First-principles data

- BL FeBr2: r²SCAN+rVV10 reversible work of separation per unit interface area 0.215 J m-2, shear stiffness per unit area 10.3 GPa/nm, vdW gap between facing atomic planes 3.26 Å
- Ge–Al0.125Ga0.875As0.25P0.5Sb0.25 heterointerface, (110) orientation, at the in-plane lattice constant of Ge: HSE06 + SOC VBM of Ge relative to Al0.125Ga0.875As0.25P0.5Sb0.25 0.552 eV, calculated band gap Eg of Ge 0.716 eV, calculated band gap Eg of Al0.125Ga0.875As0.25P0.5Sb0.25 1.58 eV
- TiSi(110) contact on InGaAs2(100) [zincblende (110)]: r²SCAN+rVV10 with HSE06 band edges (remark: this method failed a lab check: a barrier's change between two metals on one substrate) electron barrier height 0.0844 eV, hole barrier height 0.475 eV
- TiAl(101) deposited on CaO(001): r²SCAN+rVV10 metal–substrate distance 2.43 Å
- GaAs(110)/SiGe(110) stack, coincidence cell 2: r²SCAN+rVV10 work of separation (WoS) 1.63 J m-2, minimum distance across the interface d_min 2.40 Å, interface dipole potential step ΔV -0.278 eV
- P6/mmm YbSi2(11-20) on P63mc CdSe(10-10): r²SCAN+rVV10 minimum distance across the interface d_min 2.74 Å, interface dipole potential step ΔV -1.15 eV
- Mg2NF(101)/BaCO3(001) junction: r²SCAN+rVV10 with HSE06 band edges VBM of Mg2NF relative to BaCO3 2.49 eV, CBM of Mg2NF relative to BaCO3 -0.0999 eV
- P63/mmc CaIn2P2(10-10) on Cmcm BaCu4S3(011): r²SCAN+rVV10 with HSE06 band edges VBM of CaIn2P2 relative to BaCu4S3 0.653 eV, CBM of CaIn2P2 relative to BaCu4S3 0.928 eV
- N4YZr4 (space group C2/m): DFT-r2SCAN E_form -1.73 eV atom⁻¹
- Pnma PtSi(101) on P63/mmc InSe(0001): r²SCAN+rVV10 minimum distance across the interface d_min 2.67 Å, interface dipole potential step ΔV 0.415 eV
- P4/nmm LaOF(100) on P3221 SiO2(01-11): r²SCAN+rVV10 minimum distance across the interface d_min 1.58 Å
- Sb2Se3(101)/BaSnO3(100) stack, coincidence cell 2: r²SCAN+rVV10 work of separation (WoS) 0.742 J m-2, minimum distance across the interface d_min 2.11 Å, interface dipole potential step ΔV 1.06 eV
- FeAl6(100)/LiB3O5(100) stack: r²SCAN+rVV10 minimum distance across the interface d_min 1.82 Å, interface dipole potential step ΔV 1.40 eV
- TiN(100) contact on BaZrN2(001): r²SCAN+rVV10 with HSE06 band edges (remark: this method failed a lab check: a barrier's change between two metals on one substrate) electron barrier height -0.526 eV, hole barrier height 2.51 eV
- ZrB12(110) contact on Ba3MgNb2O9(11-20): r²SCAN+rVV10 with HSE06 band edges (remark: this method failed a lab check: a barrier's change between two metals on one substrate) electron barrier height 0.371 eV, hole barrier height 3.89 eV
- SiTe2(0001) contact on AgInO2(01-12): r²SCAN+rVV10 with HSE06 band edges (remark: this method failed a lab check: a barrier's change between two metals on one substrate) electron barrier height 0.636 eV, hole barrier height 0.981 eV
- NaH(100)/triclinic HfZrO4(101) [baddeleyite (-101)] junction: r²SCAN+rVV10 with HSE06 band edges VBM of NaH relative to HfZrO4 0.709 eV, CBM of NaH relative to HfZrO4 0.237 eV
- ZrSiS/single-layer GaS junction: r²SCAN+rVV10 work per unit area to rigidly separate the interface 0.251 J m-2, interlayer spacing at the contact 3.36 Å, contact work function 4.82 eV, VL shift on addition of the two-dimensional layer -0.0181 eV
- Ir(111)/NbSe2(0001) stack: r²SCAN+rVV10 work of separation (WoS) 1.49 J m-2, minimum distance across the interface d_min 2.48 Å, contact potential difference -0.147 eV
- Sr3SiO(100)/BaZrO3(110) stack: r²SCAN+rVV10 work of separation (WoS) 0.671 J m-2, minimum distance across the interface d_min 2.44 Å, interface dipole potential step ΔV -0.300 eV
- Pt(100)/NdCuS2(011) stack: r²SCAN+rVV10 (remark: this method failed a lab check: work of separation) work of separation (WoS) 2.30 J m-2
- K2O(111)/K2PdCl6(111) stack: r²SCAN+rVV10 work of separation (WoS) 0.687 J m-2, minimum distance across the interface d_min 2.96 Å, interface dipole potential step ΔV -3.77 eV
- CdTe–CdSeTe (62.5% Te) heterointerface, (110) orientation, at the in-plane lattice constant of MgTe: HSE06 + SOC CBM of CdSe0.375Te0.625 relative to CdTe -0.421 eV, VBM of CdTe relative to CdSe0.375Te0.625 0.221 eV, calculated band gap Eg of CdTe 1.26 eV, calculated band gap Eg of CdSe0.375Te0.625 1.06 eV
- CoSn2(101)/AlN(11-20) stack, coincidence cell 4: r²SCAN+rVV10 (remark: this method failed a lab check: work of separation) work of separation (WoS) 1.07 J m-2
- As2Co2Th (space group P4/nmm): DFT-r2SCAN bulk modulus B 158 GPa
- Ni(111) on YVO4(110) (zircon structure): r²SCAN+rVV10 (remark: this method failed a lab check: a work of adhesion's change between two substrates) interfacial cleavage energy 1.11 J m-2, interfacial work of adhesion (bounded above by 2γ of the metal) 1.11 J m-2, contact angle (CA) 123 °
- NiSi2 on Ge(111): r²SCAN with HSE06 band edges electron barrier height 0.569 eV, hole barrier height 0.0834 eV
- BaSe(100)/trigonal SiO2(10-11) stack, coincidence cell 2: r²SCAN+rVV10 minimum distance across the interface d_min 2.27 Å
- Ra2CaO3 (space group P-3m1): DFT-r2SCAN E_form -2.63 eV atom⁻¹
- P2O5(100)/KCl(110) junction: r²SCAN+rVV10 with HSE06 band edges VBM of P2O5 relative to KCl -3.56 eV, CBM of P2O5 relative to KCl -2.54 eV
- Fd-3m ZnRh2O4(100) on C2/m Ga2O3(100): r²SCAN+rVV10 with HSE06 band edges VBM of ZnRh2O4 relative to Ga2O3 1.24 eV, CBM of ZnRh2O4 relative to Ga2O3 0.0105 eV
- TaO2(100)/Ru(0001) stack: r²SCAN+rVV10 work of separation (WoS) 2.23 J m-2, minimum distance across the interface d_min 2.06 Å, contact potential difference -0.448 eV